Formula  Case  Functional  Remark  Result
α-cristobalite SiO2(101) with 4.9 single silanols per nm²  band of the O-H stretch of weakly hydrogen-bonded OH bonded to Si (the lower in wavenumber of 2 such; 2 modes per cell) at the reacting site after the step Zn-O-H* + HfCl4 → Zn-O-HfCl3* + HCl (earlier: ZnMe2 binds at O-H and loses Me as CH4, then H2O replaces the grafted group's Me with OH, releasing CH4), 1.6 nm² cell  rev-vdW-DF2  not checked against measurements; the product may have lower forms  infrared intensity per cell for polarization perpendicular to the surface 150 km/mol
amorphous InGaZnO4 with 6.9 OH per nm²  band of the C-C stretch of CH3 bonded to C (mixed with the rock of CH3 bonded to C; antisymmetric N-C stretch of CH2 bonded to C and N; the higher in wavenumber of 2 such; one mode per cell) at the reacting site before the step O-H* + O-SiH2(NEt2)* → (O)2SiH2* + HNEt2 (earlier: SiH2(NEt2)2 binds at O-H and loses NEt2 as HNEt2), 1.2 nm² cell  DFT-PBEsol  not checked against measurements; one small patch, and a learned potential made the glass  infrared intensity per cell for polarization perpendicular to the surface 0.1 km/mol
clean p(2×2)-reconstructed Ge(100) surface with asymmetric dimers  band of the skeletal bend at Ge bonded to three Ge and N (mixed with the motion of the slab's own bonds; torsion of CH3 bonded to N; one mode per cell) at the reacting site after the step SiMe3(NMe2) → SiMe3* + NMe2*, cell area 1.3 nm²  DFT-PBEsol  not checked against measurements; the product may have lower forms; rough, from few k-points  I_IR per cell (in-plane, x + y) 47 km/mol
clean Ru(0001)  band of the W-C stretch of C bonded to O and W (2 modes per cell) at the reacting site before the step W(CO)5* → W(CO)4* + CO* (earlier: W(CO)6 dissociates at its bond to CO), cell area 1.0 nm²  DFT-PBEsol  not checked against measurements  infrared intensity per cell for polarization perpendicular to the surface 4.7 km/mol
β-Si₃N₄(0001) with NH₂ and NH coverages of 6.0 and 6.0 nm⁻²  band of the rock of NH2 bonded to Hf and Si (mixed with the Si-N stretch of NH2 bonded to Hf and Si; one mode per cell) at the reacting site before the step N-HfCl2(NH2)* + NH3 → N-HfCl(NH2)2* + HCl (earlier: HfCl4 binds at N-H and loses Cl as HCl, then NH3 replaces the grafted group's Cl with NH2, releasing HCl), cell area 1.5 nm²  r2SCAN+rVV10  not checked against measurements  infrared intensity per cell for polarization perpendicular to the surface 26 km/mol
hydroxylated (-111) surface of monoclinic HfO₂ with 2.3 terminal OH/nm² and 2.3 bridging OH/nm²  band of the Ta-O stretch of O bonded to Hf and Ta (one mode per cell) at the reacting site after the step O-H* + TaCl5 → O-TaCl4* + HCl, cell area 1.3 nm²  r2SCAN+rVV10  not checked against measurements; the product may have lower forms  infrared intensity per cell for polarization perpendicular to the surface 75 km/mol
OH-terminated 4H-SiC(0001) (one OH per surface Si atom)  band of the Si-O stretch of OH bonded to Si (mixed with the motion of the slab's own bonds; bend of OH bonded to Si; 7 modes per cell) at the reacting site after the step O-H* + MoO2Cl2 → O-MoO2Cl* + HCl, cell area 1.0 nm²  DFT-PBEsol  not checked against measurements; an idealized termination; the product may have lower forms  infrared intensity per cell for polarization perpendicular to the surface 61 km/mol
bare TiN(100) surface  band of the C-H stretch of CH3 bonded to Si (2 modes per cell) at the reacting site after the step SiMe3Cl → SiMe3* + Cl*, cell area 1.2 nm²  DFT-PBEsol  not checked against measurements; the product may have lower forms  infrared intensity per cell for polarization perpendicular to the surface 2.7 km/mol
hydrogen-terminated silicon (100)-(2×1) with one hydrogen atom at each end of every dimer  band of the C-C stretch of CH bonded to two C (mixed with the bend of CH bonded to two C; the highest in wavenumber of 3 such; one mode per cell) at the reacting site after the step Si-H* + CoCp2 → Si-C5H5* + CoH(C5H5), cell area 1.2 nm²  DFT-PBEsol  not checked against measurements; the product may have lower forms  infrared intensity per cell for polarization perpendicular to the surface 0.2 km/mol
clean Rh(111)  band of the umbrella of CH3 bonded to C (2 modes per cell) at the reacting site after the step ZnEt2 → ZnEt* + Et*, cell area 1.0 nm²  r2SCAN+rVV10  not checked against measurements; the product may have lower forms  infrared intensity per cell for polarization perpendicular to the surface 3.3 km/mol
zinc-blende ZnS(110), with one H2S for each top Zn, a third of them split into SH and H  band of the wag of SH2 bonded to Zn (the 3rd highest in wavenumber of 3 such; one mode per cell) at the reacting site after the step S-H* + MoO2Cl2 → S-MoO2Cl* + HCl, 1.2 nm² cell  DFT-PBEsol  not checked against measurements; the product may have lower forms; rough, from few k-points  I_IR per cell (in-plane, x + y) 15 km/mol
Ir(111) with a (2×2) O adlayer at quarter-monolayer coverage in fcc hollows  band of the symmetric C-H stretch of CH2 bonded to C and Ir (one mode per cell) at the reacting site after the step Ru(EtCp)2 → C14H17Ru* + H* (Ru(EtCp)2 dissociates at a C-H bond of an ethyl's CH3), cell area 1.0 nm²  r2SCAN+rVV10  not checked against measurements; the product may have lower forms  infrared intensity per cell for polarization perpendicular to the surface 0.4 km/mol
hydroxylated (0001) surface of α-Al₂O₃ at a bridging OH coverage of 15.3 nm⁻²  band of the umbrella of CH3 bonded to N (2 modes per cell) at the reacting site before the step O-H* + O-SiMe2(NMe2)* → (O)2SiMe2* + HNMe2 (earlier: SiMe2(NMe2)2 binds at O-H and loses NMe2 as HNMe2), cell area 1.4 nm²  r2SCAN+rVV10  not checked against measurements  infrared intensity per cell for polarization perpendicular to the surface 0.3 km/mol
AlN(10-10), with one NH2 on each top Al and one H on each top N  band of the Al-N stretch of NH2 bonded to Al (4 modes per cell) at the reacting site after the step N-H* + N-Hf(NH2)3* → (N)2Hf(NH2)2* + NH3 (earlier: HfCl4 binds at N-H and loses Cl as HCl, then NH3 replaces the grafted group's Cl with NH2, releasing HCl (three times)), 0.9 nm² cell  DFT-PBEsol  not checked against measurements; the product may have lower forms  infrared intensity per cell for polarization perpendicular to the surface 53 km/mol
clean Mo(110)  band of the C-O stretch of O bonded to C and two Mo (the highest in wavenumber of 3 such; one mode per cell) at the reacting site after the step Ru(dmbd)(CO)3 → Ru(dmbd)(CO)2* + CO* (dmbd = 2,3-dimethylbutadiene), cell area 1.1 nm²  r2SCAN+rVV10  not checked against measurements; the product may have lower forms  infrared intensity per cell for polarization perpendicular to the surface 13 km/mol
hydroxylated monoclinic ZrO2(-111), with 4.5 bridging OH per nm²  band of the Hf-O stretch of O bonded to Hf and two Zr (one mode per cell) at the reacting site after the step O-H* + HfCl4 → O-HfCl3* + HCl, 1.3 nm² cell  rev-vdW-DF2  not checked against measurements; the product may have lower forms  infrared intensity per cell for polarization perpendicular to the surface 100 km/mol